{"compound": "Ge2Si2C", "space_group": "Cm", "system": "neutral V_C defect (site 1 of 2), cell size N_atoms = 50", "method": "DFT-HSE06", "density of states within about 0.4 eV of the Fermi energy [states/eV per atom]": 0.076}
{"compound": "Fe3PtNi8", "space_group": "P2/m", "system": "neutral Fe_Ni defect (site 4 of 5), 24-atom simulation cell, with respect to the elemental phases", "method": "DFT-PBEsol", "ΔEf [eV]": 0.2}
{"compound": "ScBi3O6(010) surface", "space_group": "P21/c", "system": "d_slab = 6.2 Å", "method": "DFT-PBEsol", "γ_surf [J m⁻²]": 0.6}
{"compound": "Sr2Pd(101) surface", "space_group": "I4/mcm", "system": "d_slab = 5.1 Å", "method": "DFT (LDA)", "density of states within about 0.2 eV of the Fermi energy [states/eV per atom]": 0.447}
{"compound": "Cs2O8IBr", "space_group": "I-4m2", "method": "MACE-MPA-0 (machine-learned potential)", "S-wave velocity of the polycrystalline material [km/s]": 1.256, "θD from elastic constants [K]": 146.3}
{"compound": "K2AgAuTe2(11-20) surface", "space_group": "P-6m2", "system": "d_slab = 7.0 Å", "method": "DFT-HSE06", "remark": "doubtful: it includes the strain energy of another functional's geometry", "γ_surf [J m⁻²]": 0.3}
{"compound": "Ca2Bi2O7", "space_group": "Imma", "method": "CAM-B3LYP", "calculated maximum gap around the Fermi energy [eV]": 4.826, "calculated HOMO-LUMO gap [eV]": 4.826}
{"compound": "Pd12AuIn3", "space_group": "P4/mmm", "system": "Ge_In defect (site 2 of 2), 1-in-6 replacement", "method": "BEEF-vdW", "substitution energy E_sub [eV]": 0.4}
{"compound": "Mg2YAg", "space_group": "Imm2", "method": "DFT-HSE06", "density of states within about 0.4 eV of the Fermi energy [states/eV per atom]": 0.485}
{"compound": "Ta2RuCoSi2", "space_group": "R-3m", "system": "neutral H_i defect, 24-atom simulation cell, with respect to the elemental phases", "method": "DFT-PBEsol", "ΔEf [eV]": -0.2}
{"compound": "Na3MoCl6", "space_group": "P-31c", "method": "r2SCAN+rVV10", "maximum local spin moment [μB]": 2.282}
{"compound": "Y2Cr2C3", "space_group": "C2/m", "system": "B_C defect (3-fold site), 1-in-12 replacement", "method": "DFT-r2SCAN", "substitution energy E_sub [eV]": 0.4}
{"compound": "Hf4Ta3C7", "space_group": "C2/m", "method": "DFT-PBEsol", "mean atomic volume [Å3/atom]": 12}
{"compound": "Y2PoTe", "space_group": "P4/mmm", "method": "optB86b-vdW", "density of states within about 0.4 eV of the Fermi energy [states/eV per atom]": 0.598}
{"compound": "Ge2MnSe4", "space_group": "R-3m", "system": "Re_Mn defect, 1-in-4 replacement", "method": "BEEF-vdW", "density of states within about 0.4 eV of the Fermi energy [states/eV per atom]": 0.408, "electron spin polarization in an energy window around EF [%]": 20.24, "net spin magnetisation per cell [μB]": 9.346, "maximum local spin moment [μB]": 3.457}
{"compound": "La2AsSe", "space_group": "I41/amd", "system": "neutral V_La defect, cell size N_atoms = 32", "method": "DFT-PBEsol", "density of states within about 0.4 eV of the Fermi energy [states/eV per atom]": 0.324}